First-principles data

At the r²SCAN+D4 level, rhombohedral Mo3Te4 (R-3, #148) shows a net magnetic moment μ of 0.00 μ_B/atom.

According to r2SCAN, orthorhombic LiAlRe2O8 (Cmmm, #65) has a volumetric mass density of 7.26 g cm⁻³, an energy relative to competing phases of 64 meV atom⁻¹ and an atomisation energy per atom of 5.71 eV/atom.

At the r2SCAN level, hexagonal HfTa2W2C5 (P6_3/mmc, #194) shows a volumetric mass density of 14.48 g cm⁻³, an energy relative to competing phases of 139 meV atom⁻¹, an atomisation energy per atom of 8.07 eV/atom and a DOS at the Fermi level of 0.26 per eV per atom.

At the PBE level, tetragonal VBeC (P4/nmm, #129) shows a net magnetic moment μ of 0.00 μ_B/atom.

At the r²SCAN+U level, triclinic Mn5Cl12 (P-1, #2) shows a theoretical band gap Eg of 0.00 eV.

At the r2SCAN level, tetragonal MgBeTe2 (I-42d, #122) shows a net magnetic moment μ of 0.00 μ_B/atom.

At the r2SCAN level, hexagonal CaCuBi (P6_3mc, #186) shows a mean atomic volume of 24.8 Å³/atom.

According to r2SCAN, cubic V6PdSi (Pm-3, #200) has a mean atomic volume of 13.3 Å³/atom.

According to r2SCAN, triclinic Be7B40C (P1, #1) has a net magnetic moment μ of 0.00 μ_B/atom.

According to HSEsol, tetragonal SrZn2As2 (I4/mmm, #139) has a theoretical band gap Eg of 0.55 eV.

At the HSE06 level, orthorhombic K6MgSi8 (Pnnm, #58) shows a theoretical band gap Eg of 1.95 eV.

According to r²SCAN+U, monoclinic K3FeF6 (P2_1/c, #14) has a formation enthalpy of -2.94 eV/atom.

At the a fit to the RPA's screening (on r²SCAN's bands) level, tetragonal Cu3VO4 (I-42m, #121) shows a screening wavenumber of 1.37 Å⁻¹.

According to r2SCAN, orthorhombic LaGdPdTe3 (Cmcm, #63) has a modulus of rigidity of 18 GPa and a modulus of elasticity in tension of 48 GPa.

At the HSE06 level, cubic TlUO3 (Pm-3m, #221) shows a theoretical band gap Eg of 3.58 eV.

At the PBE level, alpha-NaOH shows a bulk modulus B0 of 19 GPa.

At the HSE06 level, trigonal Cd(OH)2 (P31m, #157) shows a theoretical direct gap Eg^dir of 3.46 eV.

According to evGW0, cubic Rb2LiGaF6 (Fm-3m, #225) has a theoretical band gap Eg of 11.67 eV.

At the r2SCAN level, half-Heusler ScPdBi shows a formation enthalpy of -0.91 eV/atom.

According to r2SCAN, BiAsO3 (P21/m) has a net magnetic moment μ of 0.00 μ_B/atom.

According to r²SCAN+D4, orthorhombic ordered NbI2.5Cl0.5 (Pmmn, #59) (spin-unpolarized) has a formation enthalpy of -0.73 eV/atom.

At the r2SCAN level, ZnGaON (P3m1) shows a volumetric mass density of 5.93 g cm⁻³, an energy relative to competing phases of -9 meV atom⁻¹ and an atomisation energy per atom of 4.14 eV/atom.

According to r2SCAN, orthorhombic CaReO3 (Cmcm, #63) has a formation enthalpy of -2.36 eV/atom.

According to r²SCAN+rVV10, monoclinic HgCdAsI2 (P2_1/c, #14) has a volumetric mass density of 6.86 g cm⁻³, an energy relative to competing phases of 63 meV atom⁻¹ and an atomisation energy per atom of 1.97 eV/atom.

At the r2SCAN level, orthorhombic Fr5Cu4O9 (Immm, #71) shows a maximum atomic magnetic moment μ_max of 0.88 Bohr magnetons, a Js of 0.00 T and an energy change from FM to the most stable non-FM ordering of -67 meV per magnetic atom.

At the r2SCAN level, hexagonal KZnP (P6_3/mmc, #194) shows a modulus of rigidity of 30 GPa and a modulus of elasticity in tension of 73 GPa.

At the r2SCAN level, tetragonal Ti2VRh3As3 (I-4m2, #119) shows a theoretical band gap Eg of 0.00 eV.

According to r²SCAN+U+rVV10, triclinic Co4O5 (P-1, #2) has a formation enthalpy of -1.07 eV/atom.

At the r²SCAN+rVV10 level, rhombohedral NaPd2AlO6 (R3, #146) shows a theoretical band gap Eg of 1.67 eV.

At the PBE level, Nb3Co2Ni4Ga3 (P-3m1) shows a formation enthalpy of -0.32 eV/atom.

As measured, CaGe2O5 (phase not stated) has a density of 4.86 g/cm³. At the r2SCAN level, titanite-type CaGe2O5 (C2/c, #15) shows a volumetric mass density of 4.83 g cm⁻³, an energy relative to competing phases of -10 meV atom⁻¹ and an atomisation energy per atom of 5.29 eV/atom.

At the r²SCAN+U level, rhombohedral CoSi(BO3)2 (R-3, #148) shows a mean atomic volume of 8.2 Å³/atom.